Formula & Space group & Case & Theory & Electron affinity (EA) [eV] \\
\hline
monoclinic Hg2P3Cl & C2/c & (001) slab, d_slab = 3.7 Å & DFT (PBE) & 3.21 \\
GaSe & - & As substituting for Se in a sheet, 1 in 18 & HSE06@PBE & 5.19 \\
MgZn2O3 & - & film with its surfaces parallel to the (010) planes, ≈15-Å-thick layer, film plane {110} in the underlying cubic frame & DFT (PBEsol) & 4.66 \\
trigonal GaAlN2 & P3m1 & (11-20) slab, d_slab = 9.4 Å & DFT (PBEsol) & 3.54 \\